{"formula": "orthorhombic Ga2GeO5", "sg": "Pnnm", "case": "P_O defect (site 2 of 4), 1 out of 20", "xc": "r2SCAN+rVV10", "net spin moment of the cell [μB]": 1, "largest spin moment on one atom [μB]": 0.417}